Calculated properties

third TS of the aqueous Ti(OH)$_{3}$-OTi(OH)$_{3}$ + H$_{3}$PO$_{4}$ reaction (Ti-O bond-breaking pathway, cluster model of TiO$_{2}$), 1 further explicit water, etchant at 1 mol/L, a path on which the metal first binds the new group; at this point: Ti-O forms by ωB97M-V/SMD//B3LYP-D4 -> Ti-O Wiberg bond order (bond to the leaving group) 0.67, intrinsic atomic orbital charge on the central Ti 1.55 e, intrinsic atomic orbital charge on the leaving O -0.77 e, Ti-O Wiberg bond order (forming bond) 0.07
H-loss step SiHCl$_{3}$* → SiCl$_{3}$* + H* on the ScSi(010) slab (Sc/Si-terminated, bulk cell edges c < a < b) by r2SCAN+rVV10//rev-vdW-DF2 (remark: the same calculation in rev-vdW-DF2 missed its lab check; the path may rise further; it probably has a faster way to split; only an estimate, as no saddle converged; a reactant or product has no intact minimum; further bonds break past the saddle) -> energy of the transition state relative to the gas-phase reactant -2.84 eV
aluminium nitride, Hf–Ca complex (Hf$_{Al}$–Ca$_{Al}$), charge +1, spin 1/2, about C1 symmetry, nucleus: Ca with 5 N at 2.16 to 2.76 Å, part of the defect, 2.19 Å from the atom with the most spin by HSE06 -> net spin on the atom (in its Voronoi cell) 0.048 electrons, net s spin on the atom (in its PAW sphere) 0.005 electrons, net p spin on the atom (in its PAW sphere) 0.015 electrons, net d spin on the atom (in its PAW sphere) 0.031 electrons
gallium zinc oxide (amorphous, 1 Ga per 5 Zn), O atom (neighbours Ga at 1.91 Å (which has 3 O), Zn at 1.92 Å (3 O), Zn at 2.04 Å (4 O), Zn at 2.33 Å (5 O); 3.12 Å from the defect) at an O vacancy holding one H (charge 0; as H on metal; the missing O was bonded to 1 Ga and 2 Zn; nearest metals Ga at 1.8 Å, Zn at 1.9 Å, Zn at 1.9 Å, Zn at 3.2 Å and Zn at 3.3 Å) by LAK on r2SCAN geometries (remark: a learned potential made the glass; it may ionize in a larger cell; this form is never the stable one in HSE06) -> net s spin on the atom (in its PAW sphere) 0.010 electrons, net p spin on the atom (in its PAW sphere) 0.063 electrons
dissociation of adsorbed MoO$_{2}$Br$_{2}$ into adsorbed MoO$_{2}$Br and Br on Zn-precovered Mo(110) (14.3 Zn atoms per nm²), 1.12 nm² cell by harmonic transition-state theory on r2SCAN+rVV10//rev-vdW-DF2 (remark: the same calculation in rev-vdW-DF2 missed its lab check on clean surfaces' barriers; may be too fast, as any rise to the separated fragments isn't counted) -> log10 of the forward rate constant in s⁻¹ (200 °C) 12.5, log10 of the forward rate constant in s⁻¹ (300 °C) 12.5, log10 of the forward rate constant in s⁻¹ (400 °C) 12.5
thermal ALD of CuAl2 on Al/Cu-terminated θ-CuAl2(101) from Cu(hfac)2, then Al(CH3CH(CH2)CH3)3, doses: 10 Pa for 2 s then 100 Pa for 10 s, with 5 s purges, hfac: hexafluoroacetylacetonate by a mean-field microkinetic model on optB88-vdW//rev-vdW-DF2 (worse than guessing on published processes) (remark: this model missed its lab check; the precursor already loosens a ligand as it lands; the model has no sink for the precursor's carbon, so any that stays limits growth; saturation is unsure, as dense layers rebuild the surface; no growth of CuAl2, with solid C favoured; that may be false, as this functional puts deposition too far uphill; the co-reactant alone keeps depositing its own metal) -> net Al growth per cycle (200 °C) 0.00 atoms/nm², net Cu growth per cycle (200 °C) 0.00 atoms/nm², net Al growth per cycle (300 °C) 0.00 atoms/nm², net Cu growth per cycle (300 °C) 0.00 atoms/nm², net Al growth per cycle (400 °C) 0.00 atoms/nm², net Cu growth per cycle (400 °C) 0.00 atoms/nm²
reaction Ti(N(CH3)2)2Cl2* → Ti(N(CH3)2)Cl2* + N(CH3)2* on Al-terminated Al3Ti(110) precovered with 5.0 C2H5 per nm², 1.4 nm² cell by RPBE//rev-vdW-DF2 (remark: the barrier may be too high, as the path starts above the reactants' lowest state; the saddle has no imaginary mode on a rigid slab; the program warned about an electronic state; the layer rearranges into a higher form than its reference, and a lower one may exist; the reactant is unbound in this method, so this means little) -> activation barrier from the adsorbed reactant 4.02 eV
2×1-reconstructed Ge(100) slab with both atoms of every dimer singly H-terminated, F atom (bonded to Ge of the surface; accepting an H bond from F) of reacted F2 (split into HF (with H from the slab, with no bond to the surface) and F (on Ge)), coverage 0.78 per nm² by r2SCAN ΔSCF on r2SCAN+rVV10 geometries (remark: other products may be lower) -> core-level F 1s binding energy (from the vacuum level of the adsorbate-free surface, calibrated to one measured line) 689.39 eV
Ir(111), with a quarter layer of O in fcc hollows (2×2), band of the C-C stretch of CH bonded to two C and Ru (mixed with the bend of CH bonded to two C and Ru; the higher in wavenumber of 2 such; 4 modes per cell) at the reacting site after the step RuCp2 → C10H9Ru* + H* (RuCp2 dissociates at a C-H bond of a ring), 1.0 nm² cell by r2SCAN+rVV10 (remark: the product may have lower forms) -> mean length of the stretching bonds 1.427 Å, Cartesian force constant between the bond's two atoms (along the bond) 28.0 eV/Å², share of the named motion in the band 73 %
In-Ga-Zn oxide (amorphous, 3:2:1 metal atomic ratio), O atom (neighbours Ga at 1.79 Å (which has 4 O), Zn at 1.99 Å (5 O), In at 2.17 Å (6 O); 3.92 Å from the defect) at an O vacancy (charge 0; the missing O was bonded to 2 In, 1 Ga and 1 Zn; nearest metals In at 1.7 Å, Ga at 1.8 Å, Zn at 2.2 Å, In at 2.4 Å and In at 3.4 Å), 1 eV broadening, energy scale calibrated to ZnO's measured peak by r2SCAN with a full core hole (remark: not checked against measurements; a learned potential made the glass) -> peak cross-section of the O K-edge absorption (1st of 3 peaks) 0.88 Mb, peak cross-section of the O K-edge absorption (2nd of 3 peaks) 0.83 Mb, peak cross-section of the O K-edge absorption (3rd of 3 peaks) 0.65 Mb
α-cristobalite SiO2(101) with 4.9 single silanols per nm², band of the rock of CH3 bonded to O (6 modes per cell) at the reacting site before the step O-Hf(OMe)3* → O-HfH(OMe)2* + H2C=O (earlier: Hf(OMe)4 monomer binds at O-H and loses OMe as MeOH), 1.6 nm² cell by PBEsol (remark: not checked against measurements) -> infrared intensity (per cell, field normal to the surface) 3.8 km/mol
clean GaAs(110) surface after uptake of 11.8 H atoms/nm², 1.35 nm² cell by r2SCAN+rVV10 (remark: a rebuilt layer, which a real surface needn't reach) -> number of broken back bonds in the cell 2
pre-reaction complex of the gas-phase protolysis MoO(OH)$_{3}$Cl + H$_{2}$O → MoO(OH)$_{4}$ + HCl, singlet by ωB97M-V//ωB97X-D3(BJ) (remark: not checked against measurements) -> enthalpy at 298 K relative to the separated reactants -49.6 kJ/mol
the reaction CH3OH* → CH2OH* + H* on Rh(111) precovered with 1.9 acac per nm², 1.57 nm² cell, acac: acetylacetonate by harmonic transition-state theory on r2SCAN+rVV10//rev-vdW-DF2 (remark: the same calculation in rev-vdW-DF2 missed its lab check on clean surfaces' barriers; the barrier may be too high, as the path starts above the reactants' lowest state; any barrier to entering the layer is left out; the slab's lower magnetic state isn't used) -> log10 of the reaction probability per collision from the gas (300 °C, if the layer doesn't block it) -0.7
bare (0001) β-Si$_{3}$N$_{4}$, surface N atom (bonded to 2 Si, and to Al of the adsorbate; 0.2 Å below the adsorbate-free surface's top heavy atom; N-Si 1.65 to 1.72 Å, N-adsorbate Al 2.21 Å) beside the adsorbed product of the step AlMe2(OiPr) → AlMe(OiPr)* + Me*, coverage 0.67 per nm² by HSE06 ΔSCF on r2SCAN+rVV10 geometries (remark: its lab check passed, but had no case like this; the surface is metastable, as it has a lower form; the product may have lower forms) -> core-level N 1s binding energy (from the vacuum level of the adsorbate-free surface, calibrated to one measured line) 402.82 eV, core-level N 1s binding-energy shift (relative to the substrate's own line) 0.16 eV
O vacancy with 2 H atoms added near the interface between amorphous Al$_{2}$O$_{3}$ and β-Ga$_{2}$O$_{3}$($\bar{2}$01), 0.7 Å into the amorphous Al2O3 from interface 2 by HISS (remark: one site in one model; shallow levels aren't counted; the passivant doesn't stay bonded at the defect; its depth differs with its charge) -> stable charge with the Fermi level at the VBM of β-Ga2O3 4 e, stable charge with the Fermi level at the CBM of β-Ga2O3 2 e
amorphous In-Ga-Zn oxide (In:Ga:Zn = 1:2:1), O atom (bonded to 2 In and 1 Ga; 3.83 Å from the defect) at interstitial H (charge +1; as a hydroxyl; nearest metals Ga at 2.3 Å, Ga at 2.4 Å, In at 2.8 Å, Ga at 2.9 Å and In at 3.0 Å) by LAK on r2SCAN geometries (remark: such values missed their lab check; a learned potential made the glass; includes a lasting rearrangement of the glass) -> quadrupole coupling C_Q of ¹⁷O 4.97 MHz
In-Ga-Zn oxide (amorphous, 2:1:2 metal atomic ratio), In atom (with a share of the trapped electrons; neighbours O at 2.28, 2.29, 2.34 and 2.42 Å; H at 2.30 Å; nearest metal Zn at 2.81 Å; 1.68 Å from the defect) at an O vacancy with one H 2.1 Å away (charge -1; as H on metal; the missing O was bonded to 3 In and 1 Zn; the metals nearest to the vacant site are Zn at 1.7 Å, In at 1.7 Å, In at 2.1 Å, In at 2.6 Å and Zn at 3.6 Å) by r²SCAN (remark: such values missed their lab check, which had only other elements; a learned potential made the glass; it may ionize in a larger cell; metals trap two of the electrons, and in HSE06 such forms are almost never as stable as charge +1) -> quadrupole coupling C_Q of ¹¹⁵In -232 MHz, field-gradient asymmetry η 0.36
Si0.5Ge0.5(100)-(2×1), with one H on each dimer atom, etch step (*GeH)(*Si)2SiH + Cl2(g) → (*Si)2SiHCl + *GeHCl (Cl2 breaking the Si-Ge dimer bond), at the Si that starts bonded to H at 1.49, Si at 2.35, Si at 2.36 and Ge at 2.46 Å, whose 2.46 Å bond breaks, 1.22 nm² cell by r2SCAN+rVV10 (remark: this method missed its lab check on barriers; a lower path may exist; for an etchant aimed at that atom, though a free one may go elsewhere; one random arrangement of the alloy; the molecule's second half may instead land elsewhere or escape) -> reverse barrier 3.32 eV
a-Al$_{2}$O$_{3}$ on a-SiO$_{2}$, O atom (bonded to 3 Al at 1.76 to 1.92 Å; 2.5 Å from the defect's centre; 3.7 Å into the amorphous Al2O3 from the other interface) at interstitial H (charge -1; 5.4 Å into the amorphous Al2O3 from the interface) in a stack by PBEsol ΔSCF on HSE06 geometries (remark: atoms' shifts narrowly missed their lab check; one small model of the interface; includes a wider rearrangement of the stack; atoms move off their sites) -> core-level O 1s binding-energy shift (relative to the mean line inside the amorphous Al2O3 without the defect) -0.79 eV, initial-state part of the O 1s shift (relative to the mean line inside the amorphous Al2O3 without the defect) -0.71 eV, final-state (screening) part of the O 1s shift (relative to the mean line inside the amorphous Al2O3 without the defect) -0.08 eV
niobium disilicide in P6$_{2}$22, hexagonal, free-standing [0001] nanowire (d = 1.01 nm), 36 atoms per repeat, as Nb12Si24 by r²SCAN (remark: partly reconstructed from the ideal cut; magnetic here, unlike the bulk, perhaps spuriously; functionals differ widely on its moments; its moments gain little, and may vanish with more k-points) -> largest atomic magnetic moment 0.25 μB, lowest atomic magnetic moment (negative if opposed to the largest) -0.01 μB, net sum of the atomic magnetic moments (per 36-atom cell) 1.07 μB
amorphous Ga-Zn oxide (Ga:Zn = 5:1), O atom (of a hydroxyl; neighbours Ga at 1.90 Å (which has 4 O), Ga at 1.90 Å (4 O); H at 0.969 Å; 0.97 Å from the defect) at interstitial H (charge +1; as a hydroxyl; nearest metals Ga at 2.5 Å, Ga at 2.5 Å, Ga at 2.8 Å, Zn at 3.1 Å and Zn at 3.3 Å) by HSE06 on r2SCAN geometries (remark: such values missed their lab check; a learned potential made the glass) -> quadrupole coupling C_Q of ¹⁷O 7.73 MHz, field-gradient asymmetry η 0.66
gas-phase protolysis Hf(N(CH3)2)4 + (CH3)3CNH2 → Hf((CH3)3CNH)(N(CH3)2)3 + HN(CH3)2 by transition-state theory with Eckart tunneling on ωB97M-V//ωB97X-D3(BJ) (remark: this method missed its lab check on rates) -> log10 of the reaction probability per collision (100 °C, high-pressure limit) -7.3, log10 of the reaction probability per collision (200 °C, high-pressure limit) -7.2, log10 of the reaction probability per collision (300 °C, high-pressure limit) -7.1, log10 of the reaction probability per collision (400 °C, high-pressure limit) -7.0
rock salt AlN with Mg on 8.33% of the cation sites and V on 4.17% of the cation sites, stress-free, one quasi-random Al42Mg4V2N48 cell by r2SCAN+rVV10 -> volume per cation site 16.77 Å³
clean Pt(111), Cl atom (in Cl3Si; bonded to Si; one of 3 alike) of reacted Si2Cl6 (split into Cl3Si (on Pt), Cl2Si (on Pt) and Cl (on Pt)), coverage 0.94 per nm² by PBEsol ΔSCF on r2SCAN+rVV10 geometries (remark: not checked against measurements; other products may be lower) -> core-level Cl 2p3/2 binding-energy shift (relative to Cl bonded to Si in gaseous Si2Cl6, after adding the adsorbate-free surface's work function) -1.86 eV
adsorbed CH$_{3}$N(CH$_{3}$)CH$_{2}$CHNCH$_{3}$ on Al-terminated Ni$_{2}$Al$_{3}$(10$\bar{1}$1) by rev-vdW-DF2 -> shortest bond from adsorbate N to surface Al 1.86 Å, shortest bond from adsorbate C to surface Al 2.04 Å, longest C-N bond length within the adsorbate 1.51 Å, C-C bond length within the adsorbate 1.53 Å
heavily doped CdTe (F-43m) with 6.25% substitution of Cd by Al ([Al] = 9.0×10²⁰ cm⁻³), periodic array of neutral dopants, at the undoped r2SCAN+rVV10 lattice, no spin-orbit coupling by HSE06 on r2SCAN geometries (remark: this method missed its lab check) -> computed change in the band gap on doping (between the host-like band edges) -0.076 eV
α-arsenic(III) telluride, Pd at an interstitial site (Pd$_{i}$), with the pure elements as reservoirs by r2SCAN+rVV10 with HSE06 band edges (remark: a lower state may be missing; not checked against measurements) -> formation energy with Fermi level in mid gap 0.09 eV, most stable charge with Fermi level in mid gap 0.00 e
gallium zinc oxide (amorphous, 2 Ga per 1 Zn), 14 O atoms (those within 4 Å of the defect) at an O vacancy holding one H (charge +1; as H on metal; the missing O was bonded to 2 Ga and 1 Zn; nearest metals Ga at 2.1 Å, Zn at 2.4 Å, Ga at 2.5 Å, Ga at 2.6 Å and Zn at 3.2 Å) by r²SCAN (remark: not checked against measurements; a learned potential made the glass; without the cell's charged background, about 0.2 eV higher per unit of positive charge) -> mean initial-state O 1s binding-energy shift (relative to the same atoms without the defect) 0.21 eV
bilayer of WSiGeN4 (N-Ge-N-W-N-Si-N from the bottom) on WSi2N4 sliding from AbBcBbA BcCaCcB to AbBcBbA CaAbAaC stacking, sites lettered from the bottom, anions in capitals, strained to a common lattice by LDA (remark: not checked against measurements) -> lattice constant 2.908 Å, change in the electrostatic potential step (vacuum above minus below) -236.3 mV, switchable 2D polarization (half the magnitude of the change in the vertical dipole per area) 1.046 pC/m, sliding barrier (out of AbBcBbA BcCaCcB stacking) 13.90 meV per unit cell, sliding barrier per area (out of AbBcBbA BcCaCcB stacking) 1.898 meV/Å², sliding barrier (out of AbBcBbA CaAbAaC stacking) 8.26 meV per unit cell
reactant complex of the gas-phase protolysis Ru(acac)2(CO)2 + N2H4 → Ru(NH2NH)(acac)(CO)2 + Hacac, singlet; Hacac: acetylacetone (enol), acac: acetylacetonate by PW6B95-D3(BJ)//ωB97X-D3(BJ) (remark: not checked against measurements) -> enthalpy at 298 K relative to the separated reactants -26.9 kJ/mol
the gas-phase protolysis Sc(NH2)2Cl + NH3 → Sc(NH2)3 + HCl by ωB97X-D3(BJ) -> Sc-Cl distance (reacting bond in the first reactant) 2.33 Å, Sc-Cl Mayer bond order (reacting bond in the first reactant) 0.95, Hirshfeld charge on the Sc in the first reactant 0.74 e, H-N distance (reacting bond in the second reactant) 1.01 Å, H-N Mayer bond order (reacting bond in the second reactant) 1.00